DFT results

BaInSb in Cm, No. 8 by r²SCAN+rVV10 -> normalized first moment of the occupied Sb 5s projected density of states about the VBM -8.67 eV, per-atom electron population of the occupied Sb(5p) states 4.1, normalized first moment of the occupied Sb 5p projected density of states about the VBM -1.81 eV
Tl3CrSb2Se6 in C2/m by r²SCAN+rVV10 -> normalized first moment of the occupied Sb 5s projected density of states about the VBM -8.58 eV, per-atom electron population of the occupied Sb(5p) states 2.4, per-atom electron population of the occupied Se(4p) states 4.5, normalized first moment of the occupied Se 4p projected density of states about the VBM -3.13 eV
Cs3GeCl6 in P21/c, No. 14 by r²SCAN+rVV10 -> normalized first moment of the occupied Cl 3p projected density of states about the VBM -2.91 eV
Cs2SbBr6Cl in Fm-3m, No. 225 by r²SCAN+rVV10 -> normalized first moment of the occupied Br 4p projected density of states about the VBM -2.26 eV, per-atom electron population of the occupied Cl(3p) states 5.5, normalized first moment of the occupied Cl 3p projected density of states about the VBM -1.22 eV
RbCeBeSe3 in P21/m by r²SCAN+rVV10 -> normalized first moment of the occupied Se 4p projected density of states about the VBM -3.03 eV
LiAgUCl6 in P-31c, No. 163 by r²SCAN+U -> normalized first moment of the occupied Cl 3p projected density of states about the VBM -2.77 eV
CsBa2NpI8 in P2/m, No. 10 by r²SCAN+U -> normalized first moment of the occupied Np 5f projected density of states about the VBM -0.51 eV, per-atom electron population of the occupied I(5p) states 5.6, normalized first moment of the occupied I 5p projected density of states about the VBM -1.36 eV
Tl2CuVCl6 in P-3m1, No. 164 by r²SCAN+U+rVV10 -> normalized first moment of the occupied V 3d projected density of states about the VBM -2.81 eV, per-atom electron population of the occupied Cl(3p) states 5.5, normalized first moment of the occupied Cl 3p projected density of states about the VBM -3.70 eV
Ba2ZnHfTe5 in Cmc21 by r²SCAN+rVV10 -> normalized first moment of the occupied Te 5s projected density of states about the VBM -10.57 eV, per-atom electron population of the occupied Te(5p) states 5.0, normalized first moment of the occupied Te 5p projected density of states about the VBM -2.08 eV
K2EuMgSb2 in Pmc21, No. 26 by r²SCAN+rVV10 -> normalized first moment of the occupied Sb 5s projected density of states about the VBM -9.24 eV, per-atom electron population of the occupied Sb(5p) states 4.5, normalized first moment of the occupied Sb 5p projected density of states about the VBM -2.31 eV
K2SnS2 in P21/c by r²SCAN+rVV10 -> normalized first moment of the occupied S 3p projected density of states about the VBM -1.93 eV
BaPb2Cl6 in P-31m, No. 162 by r²SCAN+rVV10 -> normalized first moment of the occupied Cl 3p projected density of states about the VBM -1.78 eV
In3CrCl6 in R-3c, No. 167 by r²SCAN+U+rVV10 -> normalized first moment of the occupied Cl 3p projected density of states about the VBM -3.07 eV
auerbakhite (Tl2MnAs2S5) by r2SCAN -> normalized first moment of the occupied As 4s projected density of states about the VBM -10.97 eV, per-atom electron population of the occupied As(4p) states 2.8, per-atom electron population of the occupied S(3p) states 4.6, normalized first moment of the occupied S 3p projected density of states about the VBM -2.98 eV
Cs3SrIn3I8 in R-3m, No. 166 by r²SCAN+rVV10 -> normalized first moment of the occupied I 5p projected density of states about the VBM -1.75 eV
Na3InSb2 in P21/c, No. 14 by r²SCAN+rVV10 -> normalized first moment of the occupied Sb 5p projected density of states about the VBM -1.68 eV
BaAgScSe3 in Pnma, No. 62 by r²SCAN+rVV10 -> normalized first moment of the occupied Se 4p projected density of states about the VBM -2.54 eV
PdSb2S4 in P21/c by r²SCAN+rVV10 -> normalized first moment of the occupied S 3p projected density of states about the VBM -3.43 eV
KGe3AsP2 in Pmc21, No. 26 by r²SCAN+rVV10 -> normalized first moment of the occupied As 4s projected density of states about the VBM -10.36 eV, per-atom electron population of the occupied As(4p) states 3.5, normalized first moment of the occupied As 4p projected density of states about the VBM -2.82 eV, per-atom electron population of the occupied P(3p) states 3.7, normalized first moment of the occupied P 3p projected density of states about the VBM -2.93 eV
CsNpSnSe3 in P21/m, No. 11 by r²SCAN+rVV10 -> normalized first moment of the occupied Sn 5s projected density of states about the VBM -7.00 eV, per-atom electron population of the occupied Sn(5p) states 2.0, per-atom electron population of the occupied Se(4p) states 4.6, normalized first moment of the occupied Se 4p projected density of states about the VBM -3.07 eV
KTlIn2Cl8 in I-4, No. 82 by r²SCAN+rVV10 -> normalized first moment of the occupied In 5s projected density of states about the VBM -6.41 eV, per-atom electron population of the occupied In(5p) states 1.3, per-atom electron population of the occupied Cl(3p) states 5.5, normalized first moment of the occupied Cl 3p projected density of states about the VBM -1.63 eV
CsRbPuBr6 in Cc, No. 9 by r²SCAN+U -> normalized first moment of the occupied Pu 5f projected density of states about the VBM -1.68 eV, per-atom electron population of the occupied Br(4p) states 5.4, normalized first moment of the occupied Br 4p projected density of states about the VBM -1.20 eV
Cs2NiP2S6 in P21/c, No. 14 by r²SCAN+rVV10 -> normalized first moment of the occupied S 3p projected density of states about the VBM -2.57 eV
K3Sc2CrSe6 in C2/m, No. 12 by r²SCAN+rVV10 -> normalized first moment of the occupied Se 4p projected density of states about the VBM -2.13 eV
RbBeSnBr5 in C2/c by r²SCAN+rVV10 -> normalized first moment of the occupied Br 4p projected density of states about the VBM -2.53 eV
Na3Sr2PaTe6 in C2/m by r²SCAN+rVV10 -> normalized first moment of the occupied Te 5p projected density of states about the VBM -1.20 eV
SiTeI in C2/m, No. 12 by r²SCAN+rVV10 -> normalized first moment of the occupied I 5p projected density of states about the VBM -2.28 eV
paraelectric SbSI in Pnma by r²SCAN+rVV10 -> normalized first moment of the occupied I 5p projected density of states about the VBM -1.57 eV
C8H16Br2S2Se in C2/c, No. 15 by r²SCAN+rVV10 -> normalized first moment of the occupied Br 4p projected density of states about the VBM -1.66 eV
Tl2AuSbBr6 in P1, No. 1 by r²SCAN+rVV10 -> normalized first moment of the occupied Sb 5s projected density of states about the VBM -7.66 eV, per-atom electron population of the occupied Sb(5p) states 2.2, per-atom electron population of the occupied Br(4p) states 5.3, normalized first moment of the occupied Br 4p projected density of states about the VBM -2.30 eV
Ag2ZrSeS2 in C2/m by r2SCAN -> normalized first moment of the occupied S 3p projected density of states about the VBM -2.96 eV
La2B2C3 in C2/m, No. 12 by r2SCAN -> normalized first moment of the occupied C 2p projected density of states about the VBM -2.86 eV